Simulation summary

r2SCAN+SOC predicts that CuIrMoV (space group No. 47) has a formation energy from the elements of -0.14 eV per atom.

DFT-HSE06 gives GaV4MgC2 (space group No. 187) a formation energy from the elements of -0.49 eV per atom.